Compound & Symmetry & Case & Method & Mean nearest-neighbor separation [Å] & Mean Al-site bond distance (CN = 10) [Å] \\
\hline
Nb2Al & No. 139 & at the lattice parameters of Nb2In & r2SCAN & 2.895 & 3.002 \\